DFT results

Crystal; Symmetry; Case; Method; Remark; Result
YAu2In; -; (11-20) film, about 9 Å thick (on the ordered crystal's own axes); DFT (LDA); -; density of states within about 0.2 eV of the Fermi level 0.656 states/eV per atom
(010)-oriented orthorhombic LaZn2GaGe surface; No. 44; 4.3 Å slab; DFT-r2SCAN; -; density of states within about 0.2 eV of the Fermi level 0.926 states/eV per atom
ScNbRuRh; F-43m; (110) surface, 11.2 Å film; DFT-PBEsol; -; density of states within about 0.2 eV of the Fermi level 0.733 states/eV per atom
(100)-oriented tetragonal U2Pt2In surface; No. 136; 14.8 Å slab; GAM; -; "density of states within about 0.2 eV of the Fermi level 1.841 states/eV per atom; spin polarisation near the Fermi level 51.85 %; largest spin moment on one atom 2.791 μB"
AuAg4Sn; Amm2; (110) surface, 7.7 Å film; BEEF-vdW; doubtful: the cells may differ in a second way, such as a distortion that only some of them made, so their differences needn't come from the stated change; density of states within about 0.2 eV of the Fermi level 0.345 states/eV per atom
CoCuAl; P21/m; (100) surface, 7.7 Å film; DFT-HSE06; -; "density of states within about 0.2 eV of the Fermi level 0.292 states/eV per atom; spin polarisation near the Fermi level -4.00 %; largest spin moment on one atom 1.934 μB"
(010)-oriented orthorhombic Ru2AgCu3 surface; No. 38; 3.8 Å slab; DFT-PBEsol; -; density of states within about 0.2 eV of the Fermi level 1.668 states/eV per atom
RuIr5Ga4; P4/mmm; (101) surface, 11.2 Å film; r²SCAN+SOC; -; density of states within about 0.2 eV of the Fermi level 0.565 states/eV per atom
(11-20)-oriented rhombohedral CoNiCu2 surface; No. 166; 4.9 Å slab; DFT-r2SCAN; -; "density of states within about 0.2 eV of the Fermi level 0.723 states/eV per atom; spin polarisation near the Fermi level -54.12 %; largest spin moment on one atom 2.023 μB"
CaY4Rh5; P4/mmm; (110) surface, 4.8 Å film; DFT-HSE06; -; density of states within about 0.2 eV of the Fermi level 0.396 states/eV per atom
(11-20)-oriented hexagonal CaYPt4Sn2 surface; No. 187; 4.5 Å slab; HISS; doubtful; density of states within about 0.2 eV of the Fermi level 0.467 states/eV per atom
(10-10)-oriented trigonal dimolybdenum carbide surface; No. 162; 18.0 Å slab; DFT-HSE06; -; density of states within about 0.2 eV of the Fermi level 0.550 states/eV per atom
Nb8Fe; Fmmm; -; DFT-HSE06; -; density of states within about 0.2 eV of the Fermi level 0.818 states/eV per atom
(110)-oriented tetragonal Sc4FeAl3 surface; No. 123; 4.5 Å slab; DFT-r2SCAN; -; density of states within about 0.2 eV of the Fermi level 0.653 states/eV per atom
(100)-oriented monoclinic BaMg3Ga2 surface; No. 12; 7.7 Å slab; DFT-r2SCAN; -; density of states within about 0.2 eV of the Fermi level 0.555 states/eV per atom
tetragonal Hf4Fe; No. 87; -; HISS; -; "density of states within about 0.2 eV of the Fermi level 0.662 states/eV per atom; spin polarisation near the Fermi level -0.76 %; largest spin moment on one atom 1.755 μB"
(001)-oriented tetragonal TiNi4P2 surface; No. 136; 7.0 Å slab; DFT-HSE06; -; density of states within about 0.2 eV of the Fermi level 0.503 states/eV per atom
iron diboride; -; thin film exposing the (10-10) face, approximately 10 Å thick, with Mn on the outermost Fe sites; SCAN+rVV10; doubtful; "density of states within about 0.2 eV of the Fermi level 0.271 states/eV per atom; spin polarisation near the Fermi level -20.81 %; largest spin moment on one atom 1.901 μB"
(110)-oriented monoclinic Ir2CoGe4 surface; No. 12; 9.8 Å slab; HISS+SOC; -; density of states within about 0.2 eV of the Fermi level 0.369 states/eV per atom
Ti2Ru3Ga; P4/mmm; (110) surface, 8.6 Å film; DFT-HSE06; -; density of states within about 0.2 eV of the Fermi level 0.434 states/eV per atom
V2W7; P-3m1; (10-10) surface, 3.8 Å film; DFT-PBEsol; doubtful; density of states within about 0.2 eV of the Fermi level 1.028 states/eV per atom
(110)-oriented tetragonal Sc5CoGa4 surface; No. 123; 6.8 Å slab; DFT-HSE06; -; "density of states within about 0.2 eV of the Fermi level 0.429 states/eV per atom; spin polarisation near the Fermi level 14.33 %; largest spin moment on one atom 1.801 μB"
YCoAl2; Cmcm; (001) surface, 14.0 Å film; SOGGA; -; density of states within about 0.2 eV of the Fermi level 0.689 states/eV per atom
Hf5N4; I4/m; (001) surface, 9.1 Å film; r²SCAN+SOC; -; density of states within about 0.2 eV of the Fermi level 0.385 states/eV per atom